DFT results

SiO$_{2}$-capped Ru$_{2}$Al$_{3}$(110) in the Os$_{2}$Al$_{3}$ structure, thin cap generated by melt-quench, layer loading 39 atoms per square nanometre, mean of 2 model structures, 155 Å² cell in plane by DFT-r2SCAN (remark: a learned potential made the layer) → mean Al-O nearest-neighbour distance for bonds between added atoms and the substrate 1.88 Å, mean Al-Si nearest-neighbour distance for bonds between added atoms and the substrate 2.77 Å, mean Ru-O nearest-neighbour distance for bonds between added atoms and the substrate 2.28 Å, mean Ru-Si nearest-neighbour distance for bonds between added atoms and the substrate 2.38 Å
Al-terminated CsCl-type NiAl(100) with an ordered adlayer of one O atom per primitive surface cell, primitive surface cell by DFT-r2SCAN (remark: the layer's order was imposed) → mean Al-O nearest-neighbour distance for bonds between added atoms and the substrate 1.77 Å
single O adatom per surface supercell on the Al-terminated (100) face of CsCl-structured RuAl, surface unit cell of area 142 Å² by DFT-r2SCAN → mean Al-O nearest-neighbour distance for bonds between added atoms and the substrate 1.77 Å
D022 Al3Hf(112) with one adsorbed O atom per cell, 116 Å² surface cell by DFT-r2SCAN → mean Al-O nearest-neighbour distance for bonds between added atoms and the substrate 1.85 Å, mean Hf-O nearest-neighbour distance for bonds between added atoms and the substrate 2.05 Å